DFT results

crystal; system; functional; remark; log10(r_net / s⁻¹) per site at 250 °C, competing reactions neglected; log10(r_net / s⁻¹) per site at 400 °C, competing reactions neglected; log10(r_net / s⁻¹) per site at 550 °C, competing reactions neglected
a-SiO2 with an OH site density of 4.1 sites/nm²; "reaction O-H* + MoO2Br2 → O-MoO2Br* + HBr at a full inhibitor layer of acetic acid (bound by AcOH + OH* → C2H3O2* + H2O; 3.4 per nm²), less one molecule per cell,, 1.45 nm² cell, gas at 10 Pa"; transition-state theory on r²SCAN+rVV10; "not checked against measurements; one patch of a glass that a learned potential made; the slab has a lower form; with estimated vibrations"; -1.0; -0.9; -0.9